| formula | system | method | remark | result |
|---|---|---|---|---|
| H-covered Si(110) | reaction GaCH3(g) + H* → GaH(CH3)* (insertion in a surface bond) at a surface Si atom, 1.25 nm² cell | HSE06-D3(BJ)//r²SCAN+rVV10 | not checked against measurements | reactant adsorption energy (negative if bound) -0.49 eV; energy of reaction from isolated reactants to product -1.37 eV |
| reduced-density amorphous InGaZnO<sub>4</sub> (ρ = 5.53 g cm⁻³) | O atom (bonded to 2 In and 1 Zn; 3.54 Å from the defect) at interstitial H (charge +1; as a hydroxyl; nearest metals In at 2.6 Å, In at 2.6 Å, Ga at 2.8 Å, Zn at 3.1 Å and In at 3.1 Å) | LAK on r²SCAN geometries | such values missed their lab check; a learned potential made the glass; includes a lasting rearrangement of the glass | nuclear quadrupole coupling constant C_Q of ¹⁷O 4.86 MHz |
| wurtzite AlN with Zn on 16.7% of the cation sites and Ti on 16.7% of the cation sites | (0001) film at 0% biaxial strain, one quasi-random Al32Zn8Ti8N48 cell | DFT-LDA | not checked against measurements | ε<sub>⊥</sub>^S (static, E ⊥ c) 10.34; low-frequency dielectric constant for E ∥ c, clamped cell 12.98 |
| gaseous VCl3(OEt) | name: trichloro(ethoxo)vanadium | ωB97M-V//ωB97X-D3(BJ) | - | cation energy change on optimisation from the neutral molecule's geometry -0.46 eV; E(anion//anion) − E(anion//neutral) -0.62 eV |